- bond scission of adsorbed CHNH2 that gives CHNH* and H* on molybdenum (110): optB88-vdW//rev-vdW-DF2 (remark: not checked against measurements) surface reaction energy ΔE, each adsorbate in its own cell -1.13 eV